WC gives Sc₆Se₅S (space group No. 189) a D(E) averaged from about 0.4 eV below to about 0.4 eV above E_F of 0.697 states/eV per atom. SevenNet-0 (machine-learned potential) gives Zr₂HfSiO₈ (space group No. 121) a G_Hill of 38.32 GPa, a modulus of elasticity (Hill average) of 108.5 GPa, an elastic stiffness coefficient c11 of 292.2 GPa, an elastic stiffness coefficient c12 of 233.5 GPa, an elastic stiffness coefficient c13 of 137.1 GPa and an elastic stiffness coefficient c33 of 323.3 GPa. r2SCAN predicts that CdCu₂SiSeTe₃ (space group No. 8) has a calculated minimum direct energy gap of 0.659 eV. vdW-DF2 gives BiRb₃Se₄ (space group No. 217) a formation energy per atom of -1.0 eV per atom. HSE06 gives RbNaCdSnS4 (space group I-4) a density of 3.460 g/cm3, a mean nearest-neighbor separation of 2.584 Å, a lattice constant a of 7.049 Å, a lattice parameter c of 9.036 Å and a mean distance between the rubidium site and the 4 closest atoms of 3.291 Å. PBEsol gives GaZn₂CuTe₄ (space group No. 121) (+1.6% (100) biaxial strain, out-of-plane dimension fixed) (remark: without LO-TO splitting) an ω_max(Γ) of 191 cm⁻¹. PBEsol predicts that RhTa₃ (space group No. 223) has a λ_e-ph of 0.309 and an electron mean free path at 300 K of 6.777 nm. HSE06 gives Cd₃Mg₂Se₃Te₂ (space group No. 160) (-2.4% [0001] uniaxial strain) an avg. transverse strain ε_T of 0.707 %.